1. cubic NiSi2 [Fm-3m, no. 225], Ge on Si's site near Si on Ni's site: LAK + defect scattering theory (remark: not checked against measurements; the real crystal may never be dilute in its defects) residual resistivity increase per at.% of defects, dilute limit 17.2 μΩ cm per at.%
2. Sn monomer on bare ZrN(100): transition-state theory on RPBE with r2SCAN+rVV10's prefactor (remark: the same calculation in r2SCAN+rVV10 missed its lab check on barriers; the program warned about an electronic state) jump rate per path along the easiest diffusion direction at 25 °C 5.2e-08 s⁻¹, jump rate per path along the easiest diffusion direction at 100 °C 0.00051 s⁻¹, jump rate per path along the easiest diffusion direction at 250 °C 18 s⁻¹, jump rate per path along the easiest diffusion direction at 400 °C 6100 s⁻¹
3. rutile TiO2 with 4 Te for Ti in 8 formula units, one quasi-random cell, stress-free, space group P1, the ideal rutile cell's axes a ≤ b: r2SCAN+rVV10 (remark: this method missed its lab check; functionals give different forms of the rutile cell; the cell is polar, so this may be a frozen ferroelectric's response; undoped rutile TiO2 comes out much too soft) soft-mode fraction of the ionic dielectric constant along b 0.13
4. hexagonal GaN, Pt-for-Ga substitution, charge -1, spin 1, about C3v symmetry, nucleus: Ga with 4 N at 1.90 to 1.96 Å, 3.03 Å from the atom with the most spin, mean of 3 alike: PBEsol on HSE06 geometries ⁶⁹Ga quadrupolar coupling constant CQ -11.7 MHz, spin-up minus spin-down electron count in the atom's Voronoi cell 0.010 electrons
5. fluorinated bixbyite Y2O3(111), with 3.1 F per nm², ligand transfer F* + Al(CH3)3 → CH3* + AlF(CH3)2, which hands CH3 to a top Y atom (originally bonded to 3 O and 3 F), 1.94 nm² cell: RPBE//r2SCAN+rVV10 (remark: not checked against measurements; the reagent may bind far more strongly at the surface's O) binding energy of the reactant on the surface before reaction (negative if bound) -0.56 eV
6. wurtzite AlN, defect pair of a Ge-for-Al substitution and a N vacancy, charge -3, spin 1/2, about Cs symmetry, nucleus: Al with 4 N at 1.81 to 1.94 Å, 3.27 Å from the atom with the most spin, mean of 2 alike: DFT-HSE06 aluminum-27 nuclear quadrupole coupling eQV_zz/h -10.0 MHz, nuclear quadrupole coupling asymmetry η 0.22, spin-up minus spin-down electron count in the atom's Voronoi cell -0.001 electrons, p-orbital spin population in the atom's PAW sphere -0.001 electrons
7. Si3Ge (P-4m2) doped with 3.8×10²⁰ cm⁻³ phosphorus (1.04% of the Si sites), ordered alloy, supercell with periodic neutral dopants, site neighbouring 4 Si, lattice constants from r2SCAN for the undoped host, -42m site, no spin-orbit: LAK on r2SCAN geometries (remark: not checked against measurements; another form is close in energy, and other methods may prefer it) band velocity renormalization v/v_undoped at the Fermi surface (corrected for Brillouin-zone folding) 1.01, unfolded spectral weight at the Fermi level 98 %, P character of the band at the Fermi surface 1.1 %, projection of the pristine host band onto the atom the dopant replaces, at the Fermi surface 0.4 %
8. alpha-quartz GeO2 [P3121], N on O's site next to N on O's site, charge +1, C1 symmetry, local vibrational mode: the highest of 5, mainly a stretch of N-N: PBEsol at r2SCAN's lattice (remark: its lab check passed, but had no case like this) harmonic wavenumber ν̃ 1159 cm⁻¹
9. amorphous Ga-Zn-O with Ga:Zn = 5:1, O atom (bonded to 3 Ga; 3.35 Å from the defect) at an O vacancy (charge 0; the missing O was bonded to 2 Ga and 1 Zn; nearest metals Ga at 1.6 Å, Ga at 1.7 Å, Zn at 2.6 Å, Ga at 3.0 Å and Ga at 3.3 Å): DFT-r2SCAN (remark: not checked against measurements; a learned potential made the glass; with the core hole its sign may differ) initial-state O 1s core-level shift (CLS) from the mean O binding energy in the defect-free film 0.17 eV, ΔEB(O 1s, initial state) with respect to the same site in the defect-free cell -0.04 eV
10. near-interface O vacancy in GeO2/Ge(110), 5.2 Å deep in the a-GeO2 layer measured from interface 1, bonded to 2 Ge: DFT-r2SCAN (remark: one site in one model; the same calculation in HSE06 missed its lab check) effective Hubbard correlation energy U of the defect at charge +1 -1.28 eV
11. amorphous In-Ga oxide (In:Ga = 1:2), In atom (bonded to 7 O; 2.95 Å from the defect) at interstitial H (charge -1; as H on metal; nearest metals Ga at 1.5 Å, Ga at 1.9 Å, Ga at 2.8 Å, In at 3.0 Å and Ga at 3.1 Å): LAK on r2SCAN geometries (remark: such values missed their lab check, which had only other elements; a learned potential made the glass; usually not the lowest form at this charge) ¹¹⁵In NMR quadrupolar coupling parameter C_Q -88 MHz
12. ZB AsGa, Pd-for-Ga substitution, charge 0, spin 3/2, about Td symmetry, nucleus: Ga with 4 As at 2.45 Å, 6.94 Å from the atom with the most spin, mean of 12 alike: r2SCAN on HSE06 geometries (remark: the ground state is unsure) spin-up minus spin-down electron count in the atom's Voronoi cell -0.001 electrons
13. surface obtained from hydroxylated MgO(111) (13.1 bridging OH per nm²) by 9.8 OH-to-Br substitutions per nm², 0.92 nm² slab cell: rev-vdW-DF2//r2SCAN+rVV10 (remark: a rebuilt layer, which a real surface needn't reach) shift of the vacuum level from the unmodified surface, relative to the potential deep in the slab 4.15 eV
14. the reaction CH3C(CH3)C(CH3)CH3* → CH3C(CH2)C(CH3)CH3* + H* on Al/Ru-terminated RuAl(110): rev-vdW-DF2 (remark: this method missed its lab check) intrinsic activation energy of the surface step, from the adsorbed reactant 0.38 eV, energy of the activated complex relative to the reactant in the gas phase -0.80 eV
15. an O vacancy with added 2 H near the interface of Al2O3 on In0.5Ga0.5As(110), 0.3 Å into the amorphous Al2O3 from interface 1, the upper (110) face of In0.5Ga0.5As against Al2O3: DFT-r2SCAN (remark: one site in one model; includes a wider rearrangement of the stack; not checked against measurements) binding energy (positive if bound) relative to 2 separate atoms of interstitial H 6.0 Å into the amorphous Al2O3 (Fermi level at the VBM of In0.5Ga0.5As) 0.06 eV, binding energy (positive if bound) relative to 2 separate atoms of interstitial H 6.0 Å into the amorphous Al2O3 (Fermi level at mid-gap of In0.5Ga0.5As) -0.32 eV, binding energy (positive if bound) relative to 2 separate atoms of interstitial H 6.0 Å into the amorphous Al2O3 (Fermi level at the CBM of In0.5Ga0.5As) -0.70 eV
16. RuCp2 + clean TaC(100) adsorption system, coverage 0.78 × 10¹⁴ cm⁻², molecular state: r2SCAN+rVV10 (remark: partly dissociated, with a bond stretched by over 18%) shortest Ru-Ta bond length between adsorbate and surface 2.77 angstrom, shortest C-Ta bond length between adsorbate and surface 2.44 angstrom, shortest Ru-C bond length between adsorbate and surface 2.02 angstrom, shortest H-Ta bond length between adsorbate and surface 1.97 angstrom, largest adsorption-induced change in Ru-C bond length 1.834 angstrom, largest adsorption-induced change in C-C bond length -0.073 angstrom
17. reaction Ni(CH2CHCH2)2* → Ni(CH2CHCH2)* + CH2CHCH2* on Ni-terminated δ-Ni2Si(100) (axes b < a < c) precovered with 4.8 I per nm², slab cell with a surface area of 1.05 nm²: harmonic transition-state theory on r2SCAN+rVV10//rev-vdW-DF2 (remark: the same calculation in rev-vdW-DF2 missed its lab check on clean surfaces' barriers; the layer rearranges into a higher form than its reference, and a lower one may exist; may be too fast, as any rise to the separated fragments isn't counted) log10 of the reactive sticking coefficient at 300 °C, neglecting site blocking by the layer 0.0
18. Nb(Hf) substitutional point defect at the 180° domain wall with (100) wall plane in FE orthorhombic Pca2_1 HfO2, tetragonal-reversed, polar-in-register wall, charge +1, position (0, 0, 0) of the non-polar parent unit cell, one defect every 51 Å² of wall: r2SCAN+rVV10 minimum bond length at Nb in the minimum-energy configuration at the domain wall 1.88 angstrom, QB(Nb), lowest-energy site at the wall 2.88 e, d_min(Nb) in the preferred domain 1.90 angstrom, Bader charge on Nb in the energetically favored domain 2.89 e
19. gas-phase conversion of ReF6 to Re(SiCl3)F5 via silylation by Si2Cl6 with release of SiCl3F: ωB97X-D3(BJ) reaction entropy change ΔS at 298 K and a pressure of 1 bar 19.7 J/(mol K), vibrational zero-point term in ΔrH 3.6 kJ mol⁻¹
20. HCOOH on fluorinated β-phase Ga2O3(010) with terminal and bridging F densities of 2.9 and 8.7 nm⁻², coverage 0.73 × 10¹⁴ cm⁻², molecular state: RPBE-D3//r2SCAN+rVV10 (remark: not checked against measurements; the surface is metastable, as it has a lower form) adsorption energy (negative if bound) -1.17 eV
21. the reactant complex of the gas-phase ligand exchange ReF6 + AlCl3 → ReClF5 + AlCl2F, doublet: ωB97X-D3(BJ) S_rel (298 K, 1 bar, separated reactants as zero) -151.3 J/(mol K), sum of Hirshfeld atomic charges Σq over the fragment from reactant 1 0.29 e, net spin population (α − β) on the first reactant moiety 1.00
22. rhombohedral LaAlO3 [R-3c], interstitial Pd: r2SCAN with HSE06 band edges (remark: a lower state may be missing) zero-phonon line for hole capture in charge state +1 2.81 eV, relaxation energy for hole capture in charge state +1 1.09 eV, avg. phonon energy (h⁺ capture at q = +1) 67 meV, lower bound on the electron–phonon coupling strength (Huang–Rhys S) for hole capture at defect charge +1 16.1, classical hole capture barrier (q = +1) 0.68 eV, emission linewidth at room temperature for hole capture by the +1 charge state 0.69 eV
23. clean (100) facet of TiN, ordered monolayer of the thiol C6HF5S (R-SH → RS* + ½ H2, R = pentafluorophenyl): BEEF-vdW on rev-vdW-DF2 geometries (remark: this kind of calculation missed its lab check) most favourable monolayer density in terms of energy per molecule (of 2.8, 3.2 and 3.74) 2.80 molecules/nm²
24. amorphous In-Ga-Zn-O (In:Ga:Zn = 10:1:1), O atom (bonded to 4 In; 3.60 Å from the defect) at an O vacancy (charge 0; the missing O was bonded to 4 In; nearest metals In at 1.5 Å, In at 1.9 Å, In at 2.4 Å, In at 2.6 Å and In at 3.7 Å): LAK on r2SCAN geometries (remark: such values missed their lab check; a learned potential made the glass; includes a lasting rearrangement of the glass) C_Q(¹⁷O) 1.99 MHz
25. Ag diffusion in bulk fcc Rh: DFT-PBEsol (remark: the same calculation in r2SCAN missed its lab check) energy barrier for migration of the pair formed by Ag on a Rh site and a Rh vacancy 1.98 eV
26. wurtzite OZn, defect pair of a S-for-O substitution and a Zn vacancy, charge +1, spin 1/2, about C1 symmetry, nucleus: O with 1 S at 1.63 Å and 2 Zn at 2.09 to 2.14 Å, 1.63 Å from the atom with the most spin: DFT-HSE06 a_iso(¹⁷O) -10.0 MHz, A_dip(¹⁷O) (A∥ = A_iso + 2A_dip) -16.3 MHz, CQ(¹⁷O) -10.5 MHz, nuclear quadrupole coupling asymmetry η 0.25, spin-up minus spin-down electron count in the atom's Voronoi cell 0.086 electrons, net s-electron spin within the atom's projector augmented-wave sphere 0.002 electrons
27. additional H atom in a-W2C, one amorphous cell, energetically most favourable site, W 2.04 Å, W 2.05 Å, W 2.12 Å, W 2.12 Å, W 2.18 Å nearby: DFT-r2SCAN (remark: a learned potential made the glass) Bader atomic charge q(H) -0.47 e, estimated partial volume per H atom 1.2 Å^3, max. displacement u_max of the host atoms (reached by W) 0.06 angstrom
28. 4H-CSi [P63mc, no. 186], defect pair of a S-for-C substitution and an interstitial O atom, 4H polytype, charge +1, spin 1/2, on the quasi-cubic site of C, about C1 symmetry, nucleus: C with 4 Si at 1.86 to 1.90 Å, 2.73 Å from the atom with the most spin: DFT-HSE06 (remark: this charge is never the stable one) A_iso(¹³C) 31.2 MHz, ¹³C anisotropic hyperfine parameter b (A∥ = a + 2b) 5.69 MHz, spin-up minus spin-down electron count in the atom's Voronoi cell 0.054 electrons, net s-electron spin within the atom's projector augmented-wave sphere 0.005 electrons, p-orbital spin population in the atom's PAW sphere 0.029 electrons
29. W/o-Hf0.5Zr0.5O2/W stack in short circuit ((001)-oriented Pca2_1 film, (110)-oriented metal), 8 cation planes thick, ordered alloy, bcc W strained to fit the film, abrupt single-domain model, polarization counted from cubic fluorite, with Ti in place of all the outermost cations at its top interface, at the bottom electrode: PBEsol on r2SCAN+rVV10 geometries (remark: the same calculation in r2SCAN+rVV10 missed its lab check; includes any change in the interface's bonding) Φn(P away from electrode) − Φn(P toward electrode) -0.43 eV
30. cubic Al4AsSb3 [P-43m, no. 215], P-for-Sb substitution, ordered alloy, chemical potentials referenced to the elemental phases: DFT-HSE06 (remark: not checked against measurements) defect formation energy E^f for a mid-gap Fermi level -0.66 eV, defect charge state q (EF at midgap) 0.00 e, E_f(q = 0, EF = E_VBM) -0.66 eV
31. amorphous Ga-Zn oxide (Ga:Zn = 1:5), O atom (bonded to 2 Ga and 2 Zn; 3.13 Å from the defect) at an O vacancy holding one H (charge +1; as H on metal; the missing O was bonded to 1 Ga and 2 Zn; nearest metals Zn at 1.7 Å, Zn at 1.8 Å, Ga at 2.9 Å, Zn at 3.0 Å and Zn at 3.5 Å): HSE06 on r2SCAN geometries (remark: such values missed their lab check; a learned potential made the glass) C_Q(¹⁷O) -1.85 MHz
32. Ga vacancy with added 2 H near the interface of SiO2 on the polar faces of GaN, 3.3 Å from the SiO2/Ga-face GaN(0001) interface (interface 1), on the GaN side: HISS (remark: one site in one model; the same calculation in HSE06 missed its lab check) ε(0/-1) − E_VBM, GaN 1.26 eV